compound	space group	theory	remark	result
BaFe(PO4)2	C2/m, monoclinic	r2SCAN+U	the magnetic order is undecided	largest atomic moment 3.77 μB; magnetisation 0.29 T; size of the spin polarisation at Fermi level 92 %; lead of parallel spins over the best other order 2 meV per magnetic atom
Cs3Pd2O4	Cmcm, orthorhombic	r2SCAN+rVV10	the magnetic order is undecided	largest atomic moment 0.22 μB; magnetisation 0.06 T; size of the spin polarisation at Fermi level 99 %; lead of parallel spins over the best other order 2 meV per magnetic atom
Ce3Mn2N6	I4/mmm, tetragonal	r²SCAN	-	largest atomic moment 2.44 μB; magnetisation 0.00 T; size of the spin polarisation at Fermi level 0.0 %; lead of parallel spins over the best other order -177 meV per magnetic atom
Mg2ScCr3O8	C2	r²SCAN	-	largest atomic moment 2.42 μB; magnetisation 0.00 T; lead of parallel spins over the best other order -27 meV per magnetic atom
Zr2CrAg3	Cm, monoclinic	GGA-PBE	-	largest atomic moment 3.61 μB; magnetisation 0.00 T; size of the spin polarisation at Fermi level 0.0 %; lead of parallel spins over the best other order -386 meV per magnetic atom
LaFeMoO6	P2_1/m, monoclinic	r²SCAN	-	largest atomic moment 3.86 μB; magnetisation 0.00 T; lead of parallel spins over the best other order -19 meV per magnetic atom
Ni3UO6	C2/m, monoclinic	r2SCAN+rVV10	-	largest atomic moment 1.57 μB; magnetisation 0.00 T; lead of parallel spins over the best other order -7 meV per magnetic atom
Rb3CrO4	I-42m	GGA-PBE	-	largest atomic moment 0.71 μB; magnetisation 0.07 T; size of the spin polarisation at Fermi level 100 %; lead of parallel spins over the best other order 1 meV per magnetic atom